DFT results

Crystal  System  Functional  Remark  Result
dissociative electron capture by gaseous RuH2F2 to give RuH2F⁻ and atomic fluorine  -  CCSD(T)//ωB97X-D3(BJ)  not checked against measurements  0 K thermochemical threshold energy 2.72 eV
gaseous MoCpF2  name: (cyclopentadienyl)difluoromolybdenum  r2SCAN-D4//ωB97X-D3(BJ)  not checked against measurements; a ground state's spin is unsure  vertical ionisation energy (VIE) 7.54 eV; adiabatic ionisation potential (AIP) 6.93 eV; electron affinity (vertical) 0.93 eV; adiabatic electron affinity (AEA) 1.22 eV
AlN(0001), with NH2 on three in four of the top Al atoms and NH3 on the rest, carrying the product of Ru(tmm)(CO)3 → Ru(tmm)(CO)2* + CO  reaction Ru(tmm)(CO)2* + H2 → Ru(tmm)(CO)(H2)* + CO, supercell area 1.00 nm², p_gas = 10 Pa  transition-state theory on ωB97M-V//r2SCAN+rVV10  not checked against measurements; the adsorbed and transition states count from slightly different forms of the surface; the polar slab has an unscreened field; the precursor's own reaction is doubtful; the reference surface relaxed to a lower form; with estimated vibrations  log10(r_net / s⁻¹) per site at 150 °C, competing reactions neglected -22.4; log10(r_net / s⁻¹) per site at 250 °C, competing reactions neglected -17.4; log10(r_net / s⁻¹) per site at 350 °C, competing reactions neglected -14.0; log10(r_net / s⁻¹) per site at 450 °C, competing reactions neglected -11.5
aqueous conversion of [Ag(C3H2O4)(H2O)2]⁻ (roughly seesaw, singlet, ligand bound by 2 carboxyl O) to [Ag(C3H2O4)(H2O)2]⁻ (T-shaped, singlet, ligand bound by 1 carboxyl O)  ligand, in any protonation state: malonate  LC-ωPBE-D3(BJ)/SMD//B3LYP-D4 with no outer waters  not checked against measurements  change in standard Gibbs free energy at 25 °C 1.6 kJ/mol